DFT results

| Compound | Space group | Functional | Magnetic moment per atom [Bohr magnetons per atom] |
|---|---|---|---|
| CaMnSiO5 | C2/c | r2SCAN | 0.00 |
| HfMoC$_{2}$ | No. 194 | r2SCAN | 0.00 |
| Cd$_{7}$Zn$_{2}$(OH)Se$_{2}$S$_{6}$Cl | No. 11 | HSE06+D3 | 0.00 |
| KSc$_{4}$SbAs$_{2}$Te$_{2}$ | No. 166 | r2SCAN | 0.00 |
| K$_{3}$La$_{2}$V$_{3}$O$_{12}$ | No. 230 | r2SCAN | 0.00 |
| NaYMgWO$_{6}$ | No. 4 | r²SCAN+U | 0.00 |
| Zr3B2CS2 | P3m1 | r2SCAN | 0.00 |
| Mo$_{8}$Re$_{4}$PdSb$_{2}$ | No. 139 | r2SCAN | 0.00 |
| KNa$_{11}$BiNb$_{3}$O$_{16}$ | No. 8 | r²SCANh | 0.00 |
| KBaNb4WO9 | P4mm | r2SCAN | 0.00 |
| Ti$_{4}$C$_{2}$Bi$_{2}$O | No. 164 | r2SCAN | 0.00 |
| YNb$_{2}$C$_{3}$ | No. 164 | r2SCAN | 0.00 |